Computed values

| Crystal | Symmetry | Functional | Result |
|---|---|---|---|
| ZrRuPdGa | I-4m2 | r2SCAN meta-GGA | resistivity from phonons at 300 K (in the basal plane) 102.4 μΩ cm; resistivity from phonons at 300 K (along c) 7.226 μΩ cm; electron-phonon coupling constant λ 0.286; electrons' mean free path at 300 K 9.451 nm |
| Sr₄OSe₃ | Pmmm | MACE-MPA-0 (machine-learned potential) | lowest optical phonon at the zone centre (negative if imaginary) -106.9 cm⁻¹ |